DFT results

crystal  space group  system  functional  remark  result
gas-phase reaction P(OiPr)3 → PH(OiPr)2 + Me2CO  -  -  r2SCAN-D4//PBE0-D3(BJ)  not checked against measurements  reaction enthalpy at 298 K 121.6 kJ/mol
anatase phase of TiO₂  -  +1% biaxially strained (001) film, I41/amd structure, axes as in the parent anatase cell, taking a ≤ b  GGA-PBEsol  the same calculation in PBEsol on the r2SCAN+rVV10 structure missed its lab check  optical permittivity along a 6.88; optical permittivity along b 6.88; optical permittivity along c 6.35
isolated neutral O–I atom pair  -  lowest electronic state found, relative to the separated-atom limit  scalar-relativistic MP2  not checked against measurements  interaction energy (0.2 Å apart) 7808.9 eV; interaction energy (0.25 Å apart) 4813.6 eV; interaction energy (0.3 Å apart) 3172.3 eV; interaction energy (0.35 Å apart) 2211.7 eV; interaction energy (0.4 Å apart) 1594.7 eV; interaction energy (0.45 Å apart) 1163.8 eV
gaseous Rh(OAc)3⁻  -  doublet, anion of: tris(acetato)rhodium  ωB97X-D3(BJ)  -  shortest Rh-O distance (center to ligand) 2.036 Å; longest Rh-O distance (center to ligand) 2.687 Å; smallest O-Rh-O angle 54 degrees; largest O-Rh-O angle 167 degrees
hexagonal La2O3  P-3m1  vacancy of O, on the O site with 4 La neighbours at a mean 2.39 Å, net spin 1 μB at charge -1 and 2 μB at charge -2, in a metastable form at charge -1  HSE06 + one-dimensional multiphonon theory  one charge is never the lowest (negative U); the spin is unsure; such values missed their lab check badly, and real capture can be far faster  direct multiphonon capture cross-section at 300 K (electron capture at charge -1) 6.4e-16 cm²; direct multiphonon capture cross-section at 150 K (electron capture at charge -1) 2.4e-16 cm²; direct multiphonon capture cross-section at 450 K (electron capture at charge -1) 9.8e-16 cm²; direct multiphonon capture coefficient at 300 K (electron capture at charge -1) 7.4e-09 cm³/s; activation energy of the capture cross-section near 300 K (electron capture at charge -1) 0.03 eV
the reactant complex of the gas-phase ligand exchange MoH2Cp2 + Al(CH3)3 → MoH2(CH3)Cp + Al(CH3)2Cp  -  singlet  ωB97X-D3(BJ)  -  Mo-C distance (bond that the reaction breaks) 2.23 Å; Mo-C Mayer bond order (bond that the reaction breaks) 2.53; Al-C distance (bond that the reaction breaks) 1.98 Å; Al-C Mayer bond order (bond that the reaction breaks) 1.03; Mo-C distance (bond that the reaction forms) 4.04 Å; Mo-C Mayer bond order (bond that the reaction forms) 0.00
single Cu adatom at an Sb-substituted B-type step of Cu(111), with every second edge atom replaced by Sb  -  -  GGA-PBEsol  the same calculation in r2SCAN+rVV10 missed its lab check on barriers; the adatom is metastable, as it's lower once it enters or rearranges the surface; it may sink or react before it hops; the added element's arrangement is assumed  hopping barrier on the upper terrace 0.085 eV; hopping barrier along the step's foot 0.293 eV; barrier for descending the step by a hop, from its upper edge 1.398 eV; Ehrlich-Schwoebel barrier by a hop (descent saddle less terrace saddle) 1.313 eV; barrier for descending the step by exchange, from its upper edge 0.264 eV; Ehrlich-Schwoebel barrier by exchange (descent saddle less terrace saddle) 0.179 eV
GaN(101̄0) with 1 ML of OH on Ga and 1 ML of H on N (1 ML = one per top-layer atom of that element)  -  surface Ga atom (bonded to 4 N; 2.6 Å below the surface's top heavy atom; one of 6 alike)  r2SCAN on r2SCAN+rVV10 geometries  -  Bader charge of Ga (ground state) 1.63 e; Bader charge of Ga (with the core hole, counting its charge) 1.97 e
initially bare (1̄11) surface of monoclinic HfO₂ with sulfur replacing 1.5 oxygen atoms per square nanometer  -  reaction O(surface) + 1/2 S2(g) → S(surface) + 1/2 O2(g), lateral cell area of 1.31 nm²  rev-vdW-DF2//r2SCAN+rVV10  not checked against measurements  mean reaction energy (from zero up to this coverage) 1.38 eV
elementary step RuCl₂(CO)₂* → RuCl₂(CO)* + CO* on Ru(0001) at an N precoverage of 5.9 nm⁻²  -  simulation cell of 1.02 nm² in the surface plane  rev-vdW-DF2  this method missed its lab check on clean surfaces' barriers; the barrier may be too high, as the path starts above the reactants' lowest state; the saddle has no imaginary mode on a rigid slab  activation barrier from the adsorbed reactant 1.09 eV; energy of the transition state less that on the clean surface, both relative to the gas 2.24 eV
Sn(NMe2)4 adsorbed on α-cristobalite SiO2(101) with 4.9 single silanols per nm²  -  coverage 0.61 per nm², intact  r2SCAN+rVV10  -  deformation energy of the surface 0.52 eV; deformation energy of the adsorbate 0.32 eV; interaction energy of the deformed adsorbate and surface -2.19 eV; nonlocal dispersion term of the adsorption energy -0.57 eV
amorphous InGaZnO4 of low density (5.53 g/cm³)  -  Zn atom (bonded to 4 O; 3.62 Å from the defect) at an O vacancy (charge +2; the missing O was bonded to 1 In, 2 Ga and 1 Zn; nearest metals In at 2.4 Å, Ga at 2.5 Å, Zn at 2.5 Å, Ga at 2.7 Å and Ga at 3.3 Å)  r²SCAN  such values missed their lab check; a learned potential made the glass  quadrupole coupling C_Q of ⁶⁷Zn -23.0 MHz; field-gradient asymmetry η 0.50